AM05 run on La4Mg4N4O3S [Cm, monoclinic] (remark: doubtful: it includes the strain energy of another functional's geometry) finished: energy of mixing from MgLaNO and MgLaNS in the Pmc21 structure = 68.62 meV/atom
PET-OMat-S (machine-learned potential) run on In2NY6(111) surface [Fm-3m, cubic], 11.1 Å film finished: surface energy = 0.9 J/m2
hybrid DFT (HSE06) run on GeSi2 [Pmna, orthorhombic] finished: theoretical band gap = 1.0 eV
DFT (PBEsol) run on AtHfN, oxygen dopant on a nitrogen site (O_N) in a sheet, 1 in 8 (remark: doubtful) finished: work function = 3.3 eV